FeNiSbAs [Pmn21], (010) surface / r²SCAN / work function: 4.70 eV
Er(OH)Se [P213, No. 198] / r2SCAN+rVV10 / volume: 15.0 Å³ per atom
Li2Ti2VN5 [P-1] / r²SCAN / density: 3.54 g/cm³ / energy above competing phases: 5 meV/atom / cohesive energy: 5.49 eV/atom
ScIr2 [Cmmm, No. 65] / r²SCAN / bulk modulus: 218 GPa